MgTl2SiSe4 [No. 121], (001)-plane biaxial strain: +2% | DFT (LDA) | total energy per atom referenced to zero strain 3.776 meV per atom | average in-plane stress (tensile positive) 1.214 GPa
NiAs-type PtSn [No. 194], (0001) biaxial strain, ε∥ = +1.5%, ε⊥ = 0 | hybrid DFT (HSE06) | theoretical bandgap energy 0.00 eV [experimental value: unstrained PtSn (B8_1, P63/mmc): band gap 0 eV (a metal, no gap)]
hafnium digermanide (HfGe2) [No. 70], in the unit cell of TiGe2 | DFT (LDA) | near-Fermi-level density of states (DOS, window half-width ≈ 0.2 eV) 0.284 states/eV per atom
Au6Pd [No. 123] | DFT (LDA) | E_form 0.04 eV per atom
Mg2GeSe4 [Fd-3m] | PBEsol+D3(BJ) | theoretical bandgap energy 0.00 eV [experimental value: Mg2GeSe4 (orthorhombic, Pnma): band gap 2.02 eV (single crystal)]
CaB2TiO6 [No. 167], in the unit cell of CaB2HfO6 | HISS+SOC | lowest optical-branch frequency at the BZ center (negative for an imaginary mode) 51.00 cm^-1
Nb3S5Se [No. 156] | rVV10 | bulk modulus B 51 GPa
WNi3In2 [No. 123] | SevenNet-0 (machine-learned potential) (remark: doubtful: it relaxed to a cell whose proportions differ from the given one's by over 8%) | E_form -0.04 eV per atom
Hf2RuAu [No. 225] | DFT (r2SCAN) (remark: without LO-TO splitting) | highest-frequency Γ mode without LO–TO splitting 137 cm^-1
YSc3Ga2N6 [No. 10], in the unit cell of YSc3In2N6 | DFT (PBEsol) | theoretical bandgap energy 0.38 eV
SnZrCl6 [No. 148] | TASK | electron effective mass m* 0.73 m₀
In5GaAs2Bi4 [No. 5] | DFT (r2SCAN) | mean atomic volume 33.7 Å^3/atom